Relaxed structures from a DFT study of Y on Hf's site next to a vacancy of O in HfZrO4 (Pc)

They can include metastable forms and reference structures, such as a clean host or a free molecule. Learned potentials proposed many of the starting structures, and made any amorphous part.

A periodic cell (Hf23O95YZr24, charge -1), relaxed in DD-r2SCAN (20.5% exact exchange):
143
Lattice="-5.2573 -10.0683 5.0593 -5.2122 5.0342 -10.1186 5.2723 -5.0342 -10.1186" pbc="T T T"
Zr -0.121 -1.169 -17.71
O -1.425 -4.907 -16.414
O -1.359 0.275 -16.444
O -0.719 -2.061 -15.972
Hf -2.41 -6.234 -15.151
Hf -2.398 -1.143 -15.208
Y 0.132 -3.85 -15.106
O -3.752 -5.203 -13.918
O -3.789 -0.188 -13.913
O -1.182 0.185 -13.919
O -1.828 -2.237 -13.458
O -4.511 -7.893 -13.375
O -4.513 -2.86 -13.365
O -1.89 -7.187 -13.341
O 0.757 -2.87 -13.168
Zr -0.105 -6.218 -12.659
Zr -2.741 -8.893 -12.644
Zr -5.353 -6.211 -12.631
Zr -2.743 -3.858 -12.646
Zr 2.504 -3.862 -12.622
Zr -0.124 -1.169 -12.626
Zr -2.746 1.179 -12.645
O -3.99 -10.229 -11.387
O -1.363 -9.876 -11.378
O -3.983 -5.215 -11.371
O 3.891 -4.852 -11.373
O -1.349 -4.848 -11.426
O -3.986 -0.19 -11.377
O -1.372 0.187 -11.373
O 1.268 -5.224 -11.348
O -3.314 -7.878 -10.825
O -5.912 -7.185 -10.803
O -0.694 -7.213 -10.782
O -3.293 -2.853 -10.796
O -5.92 -2.177 -10.826
O -0.69 -2.167 -10.804
O -3.306 2.176 -10.83
O 1.978 -2.88 -10.738
Hf -2.417 -11.239 -10.122
Hf -5.046 -8.896 -10.12
Hf 0.203 -8.896 -10.117
Hf -2.41 -6.199 -10.129
Hf 2.816 -6.206 -10.12
Hf -5.035 -3.858 -10.108
Hf 0.209 -3.859 -10.13
Hf -2.424 -1.161 -10.094
Hf -5.042 1.17 -10.112
O -3.812 -10.264 -8.861
O -1.184 -9.868 -8.852
O -3.804 -5.223 -8.858
O -6.421 -4.848 -8.857
O -1.187 -4.837 -8.879
O 4.047 -4.836 -8.865
O -3.813 -0.174 -8.866
O -1.177 0.184 -8.853
O 1.426 -5.228 -8.849
O -6.423 0.19 -8.84
O -1.904 -12.229 -8.307
O -4.537 -7.921 -8.293
O 0.702 -7.915 -8.299
O -7.154 -7.194 -8.305
O -1.926 -7.18 -8.29
O 3.318 -7.2 -8.328
O -4.534 -2.874 -8.29
O 0.693 -2.872 -8.295
O -7.149 -2.173 -8.312
O -1.921 -2.148 -8.28
O -4.531 2.175 -8.319
Zr -0.141 -11.245 -7.585
Zr -2.757 -8.892 -7.586
Zr 2.479 -8.893 -7.574
Zr -5.376 -6.217 -7.589
Zr -0.138 -6.21 -7.598
Zr -7.995 -3.861 -7.584
Zr -2.757 -3.854 -7.582
Zr 2.472 -3.842 -7.601
Zr -5.374 -1.175 -7.557
Zr -0.137 -1.172 -7.574
Zr -2.773 1.184 -7.56
O -3.998 -10.262 -6.307
O 1.207 -10.255 -6.31
O -1.39 -9.878 -6.312
O -9.243 -5.239 -6.321
O -3.996 -5.237 -6.32
O 1.238 -5.213 -6.32
O -6.62 -4.863 -6.319
O -1.374 -4.846 -6.326
O -3.944 -0.258 -6.343
O -1.359 0.207 -6.308
O -0.692 -12.248 -5.762
O -3.318 -7.896 -5.758
O 1.914 -7.879 -5.777
O -5.938 -7.222 -5.768
O -0.699 -7.211 -5.772
O -8.556 -2.887 -5.763
O 1.914 -2.842 -5.765
O -5.938 -2.207 -5.761
O -0.701 -2.172 -5.759
O -3.278 2.221 -5.808
O -3.302 -2.887 -5.74
Hf 0.189 -13.943 -5.065
Hf 0.192 -8.889 -5.06
Hf -7.674 -6.211 -5.054
Hf -2.429 -6.207 -5.065
Hf -5.045 -3.877 -5.054
Hf 0.185 -3.857 -5.059
Hf -2.449 -1.157 -5.059
Hf -2.423 -11.236 -5.043
Hf -5.053 -8.9 -5.048
O -3.808 -10.253 -3.792
O -1.175 -9.882 -3.793
O -9.054 -5.208 -3.809
O -3.816 -5.249 -3.799
O -6.44 -4.849 -3.799
O -1.198 -4.849 -3.804
O -1.196 0.184 -3.798
O -3.801 -0.229 -3.742
O -7.153 -7.2 -3.253
O -1.922 -12.206 -3.214
O -4.543 -7.915 -3.237
O -1.92 -7.198 -3.25
O -4.548 -2.916 -3.241
O 0.699 -2.877 -3.248
O -1.918 -2.174 -3.238
Zr -2.764 -8.887 -2.52
Zr -5.389 -6.214 -2.524
Zr -0.149 -6.207 -2.527
Zr -2.776 -3.86 -2.529
Zr -0.156 -1.183 -2.529
O -4.009 -10.252 -1.254
O -1.39 -9.869 -1.253
O -4.011 -5.226 -1.255
O -1.394 -4.847 -1.252
O -3.325 -7.89 -0.703
O -5.926 -7.193 -0.692
O -3.339 -2.859 -0.709
O -0.717 -2.181 -0.71
Hf -2.447 -11.233 0
Hf -5.07 -8.895 0.006
Hf -2.444 -6.205 0.01
O -3.831 -10.256 1.259
O -3.833 -5.226 1.265
O -4.559 -7.912 1.825

A periodic cell (Hf23O95YZr24, net moment 1 μB), relaxed in r2SCAN:
143
Lattice="-5.2808 -10.1022 5.078 -5.2348 5.0511 -10.1561 5.2962 -5.0511 -10.1561" pbc="T T T"
Zr -0.08 -1.138 -17.853
O -1.412 -4.905 -16.525
O -1.372 0.059 -16.494
O -3.225 -2.849 -15.951
Hf -2.419 -6.236 -15.228
Y 0.163 -3.837 -15.205
Hf -2.508 -1.118 -15.196
O -3.821 -5.252 -13.967
O -1.196 0.201 -13.968
O -1.24 -4.942 -13.904
O -3.814 -0.177 -13.946
O -1.817 -2.241 -13.552
O -4.543 -7.944 -13.424
O -1.906 -7.265 -13.416
O -4.496 -2.861 -13.441
O 0.778 -2.845 -13.273
Zr -2.754 -8.925 -12.687
Zr -5.385 -6.243 -12.695
Zr -0.121 -6.242 -12.677
Zr -2.743 -3.895 -12.703
Zr 2.51 -3.864 -12.673
Zr -0.121 -1.165 -12.676
Zr -2.756 1.211 -12.673
O -4.043 -10.284 -11.417
O -1.38 -9.914 -11.413
O -4.004 -5.245 -11.413
O 1.255 -5.245 -11.385
O -1.374 -4.858 -11.386
O 3.895 -4.865 -11.409
O -4.014 -0.185 -11.417
O -1.387 0.187 -11.41
O -3.325 -7.914 -10.855
O -5.971 -7.28 -10.882
O -3.319 -2.851 -10.889
O -5.955 -2.199 -10.874
O -0.695 -2.185 -10.859
O -3.325 2.194 -10.857
O -0.693 -7.245 -10.849
O 1.969 -2.88 -10.796
Hf -2.42 -11.275 -10.155
Hf 0.206 -8.932 -10.154
Hf 2.829 -6.22 -10.15
Hf -5.052 -3.875 -10.155
Hf -5.07 1.171 -10.156
Hf -5.062 -8.936 -10.145
Hf -2.427 -6.226 -10.145
Hf 0.204 -3.87 -10.145
Hf -2.437 -1.172 -10.147
O -3.82 -10.293 -8.889
O -1.18 -9.897 -8.882
O -3.811 -5.236 -8.887
O 1.452 -5.244 -8.864
O -6.44 -4.867 -8.899
O -1.18 -4.858 -8.875
O 4.072 -4.824 -8.9
O -3.822 -0.178 -8.906
O -6.452 0.188 -8.898
O -1.181 0.187 -8.89
O -7.179 -2.178 -8.351
O -1.905 -12.27 -8.347
O -4.557 -7.939 -8.339
O 0.713 -7.933 -8.335
O -7.188 -7.204 -8.33
O -1.927 -7.211 -8.321
O 3.363 -7.204 -8.319
O -4.548 -2.88 -8.34
O 0.71 -2.889 -8.309
O -1.923 -2.164 -8.332
O -4.578 2.153 -8.323
Zr -0.135 -11.282 -7.618
Zr -2.764 -8.921 -7.611
Zr 2.501 -8.921 -7.633
Zr -5.392 -6.228 -7.617
Zr -0.138 -6.232 -7.614
Zr -8.029 -3.87 -7.624
Zr -2.768 -3.863 -7.601
Zr 2.493 -3.865 -7.603
Zr -5.392 -1.173 -7.603
Zr -0.139 -1.173 -7.613
Zr -2.777 1.184 -7.609
O -3.96 -0.248 -6.367
O -4.021 -10.29 -6.327
O 1.226 -10.271 -6.335
O -1.395 -9.911 -6.333
O -9.284 -5.241 -6.343
O -4.026 -5.245 -6.333
O 1.208 -5.221 -6.317
O -6.649 -4.859 -6.341
O -1.4 -4.864 -6.326
O -1.374 0.213 -6.33
O -3.342 2.277 -5.864
O -0.702 -12.285 -5.787
O -3.332 -7.912 -5.783
O -5.968 -7.25 -5.8
O -0.682 -7.241 -5.781
O -8.604 -2.862 -5.799
O -3.324 -2.881 -5.759
O 1.938 -2.881 -5.762
O -5.963 -2.191 -5.778
O -0.709 -2.176 -5.787
Hf 0.192 -13.968 -5.1
Hf -2.443 -11.275 -5.068
Hf -5.076 -8.926 -5.07
Hf 0.193 -8.931 -5.078
Hf -7.692 -6.225 -5.086
Hf -2.443 -6.227 -5.074
Hf -5.074 -3.876 -5.07
Hf 0.158 -3.85 -5.07
Hf -2.463 -1.153 -5.078
O -3.829 -10.292 -3.807
O -1.189 -9.905 -3.813
O -3.826 -5.251 -3.809
O -9.094 -5.244 -3.827
O -6.46 -4.874 -3.814
O -1.197 -4.867 -3.805
O -3.821 -0.208 -3.769
O -1.199 0.19 -3.81
O -4.563 -7.94 -3.258
O -7.191 -7.225 -3.28
O -1.927 -7.228 -3.259
O 0.692 -2.88 -3.25
O -1.931 -2.175 -3.251
O -1.944 -12.255 -3.237
O -4.574 -2.899 -3.241
Zr -2.779 -8.925 -2.531
Zr -5.415 -6.239 -2.536
Zr -0.158 -6.24 -2.526
Zr -2.785 -3.868 -2.536
Zr -0.158 -1.176 -2.534
O -4.03 -10.301 -1.256
O -1.397 -9.924 -1.257
O -4.04 -5.24 -1.257
O -1.409 -4.865 -1.256
O -3.348 -7.919 -0.711
O -5.969 -7.231 -0.701
O -3.348 -2.863 -0.694
O -0.718 -2.179 -0.689
Hf -2.459 -11.276 -0.001
Hf -5.093 -8.93 0.002
Hf -2.461 -6.231 0.002
O -3.844 -10.293 1.261
O -3.85 -5.252 1.263
O -4.582 -7.939 1.824

A periodic cell (Hf23O95YZr24, charge -1), relaxed in r2SCAN:
143
Lattice="-5.2808 -10.1022 5.078 -5.2348 5.0511 -10.1561 5.2962 -5.0511 -10.1561" pbc="T T T"
Zr -0.12 -1.173 -17.778
O -1.434 -4.923 -16.467
O -1.367 0.279 -16.502
O -0.72 -2.068 -16.03
Hf -2.406 -1.146 -15.269
Hf -2.421 -6.257 -15.21
Y 0.134 -3.865 -15.164
O -3.76 -5.221 -13.97
O -3.801 -0.192 -13.964
O -1.183 0.188 -13.972
O -1.838 -2.244 -13.512
O -4.533 -7.921 -13.427
O -1.901 -7.206 -13.39
O -4.537 -2.871 -13.416
O 0.754 -2.885 -13.213
Zr -2.751 -8.923 -12.694
Zr -5.373 -6.232 -12.68
Zr -0.101 -6.243 -12.706
Zr -2.755 -3.868 -12.695
Zr 2.516 -3.875 -12.672
Zr -0.123 -1.171 -12.675
Zr -2.756 1.183 -12.695
O -1.356 -4.865 -11.469
O -4.01 -10.262 -11.427
O -1.371 -9.908 -11.417
O -4.004 -5.232 -11.41
O 1.272 -5.243 -11.386
O 3.906 -4.868 -11.413
O -4.006 -0.191 -11.416
O -1.38 0.188 -11.412
O -3.329 -7.9 -10.863
O -5.946 -2.187 -10.863
O -3.32 2.186 -10.867
O -5.938 -7.211 -10.841
O -0.696 -7.241 -10.817
O -3.307 -2.86 -10.829
O 1.987 -2.887 -10.775
O -0.693 -2.176 -10.842
Hf -2.426 -11.277 -10.162
Hf -5.067 -8.925 -10.16
Hf 0.206 -8.927 -10.156
Hf -2.418 -6.219 -10.171
Hf 2.83 -6.227 -10.161
Hf 0.211 -3.871 -10.171
Hf -5.063 1.174 -10.152
Hf -5.056 -3.87 -10.148
Hf -2.433 -1.164 -10.133
O -3.825 -10.302 -8.894
O -1.185 -9.899 -8.884
O -3.816 -5.243 -8.89
O 1.437 -5.249 -8.883
O -6.445 -4.861 -8.889
O -1.188 -4.85 -8.913
O 4.07 -4.849 -8.899
O -3.825 -0.177 -8.898
O -6.446 0.193 -8.87
O -1.177 0.187 -8.885
O 3.329 -7.222 -8.359
O -1.918 -12.269 -8.339
O -4.561 -7.951 -8.324
O 0.702 -7.944 -8.329
O -7.189 -7.216 -8.336
O -1.937 -7.202 -8.322
O -4.558 -2.886 -8.319
O 0.692 -2.884 -8.326
O -7.185 -2.178 -8.341
O -1.933 -2.153 -8.309
O -4.555 2.179 -8.35
Zr -0.14 -11.283 -7.616
Zr -2.767 -8.922 -7.617
Zr 2.491 -8.923 -7.604
Zr -5.399 -6.237 -7.62
Zr -0.137 -6.23 -7.63
Zr -8.029 -3.875 -7.616
Zr -2.768 -3.867 -7.613
Zr 2.484 -3.855 -7.633
Zr -5.397 -1.179 -7.587
Zr -0.135 -1.175 -7.604
Zr -2.783 1.188 -7.591
O -3.963 -0.261 -6.362
O -4.018 -10.297 -6.327
O 1.209 -10.291 -6.33
O -1.399 -9.91 -6.332
O -9.287 -5.258 -6.342
O -4.016 -5.255 -6.34
O 1.241 -5.231 -6.341
O -6.652 -4.879 -6.339
O -1.382 -4.861 -6.347
O -1.368 0.208 -6.329
O -0.695 -12.293 -5.782
O -3.332 -7.919 -5.777
O 1.923 -7.903 -5.796
O -5.964 -7.249 -5.787
O -0.702 -7.238 -5.792
O -8.593 -2.896 -5.783
O -3.316 -2.895 -5.758
O 1.922 -2.848 -5.785
O -5.963 -2.215 -5.777
O -0.704 -2.181 -5.778
O -3.293 2.231 -5.828
Hf 0.191 -13.991 -5.087
Hf -2.431 -11.274 -5.064
Hf -5.074 -8.93 -5.069
Hf 0.195 -8.918 -5.081
Hf -7.707 -6.232 -5.076
Hf -2.438 -6.228 -5.087
Hf -5.065 -3.891 -5.076
Hf 0.188 -3.87 -5.081
Hf -2.459 -1.161 -5.081
O -3.819 -10.29 -3.806
O -1.174 -9.913 -3.807
O -3.828 -5.27 -3.813
O -9.089 -5.228 -3.823
O -6.464 -4.862 -3.813
O -1.199 -4.863 -3.818
O -3.816 -0.234 -3.757
O -1.198 0.187 -3.813
O -7.189 -7.221 -3.266
O -1.932 -7.22 -3.263
O -4.571 -2.93 -3.253
O 0.698 -2.889 -3.261
O -1.933 -12.245 -3.226
O -4.567 -7.944 -3.249
O -1.931 -2.179 -3.25
Zr -2.775 -8.916 -2.532
Zr -5.412 -6.235 -2.536
Zr -0.148 -6.227 -2.539
Zr -2.787 -3.874 -2.541
Zr -0.156 -1.187 -2.542
O -4.03 -10.286 -1.256
O -1.399 -9.901 -1.255
O -4.032 -5.245 -1.256
O -1.403 -4.863 -1.252
O -3.34 -7.913 -0.703
O -5.953 -7.22 -0.693
O -3.354 -2.866 -0.709
O -0.72 -2.192 -0.71
Hf -2.457 -11.271 -0.003
Hf -5.091 -8.925 0.003
Hf -2.454 -6.226 0.009
O -3.845 -10.294 1.263
O -3.845 -5.246 1.271
O -4.584 -7.941 1.831
